Computed values

rVV10 gives Ga2SnGeSe2 (Cm) an E_mix (ref. GaGeSe and GaSnSe, both R-3m) of 0.403 meV atom⁻¹.